Computed values

[r2SCAN shifted to the HSE06 gap] Sr₂ZnS₃ (strontium zinc sulfide) (Pnma, No. 62): refractive index n_a at 589 nm = 2.28, refractive index along the b axis at 589 nm = 2.30, c-axis refractive index at 589 nm = 2.28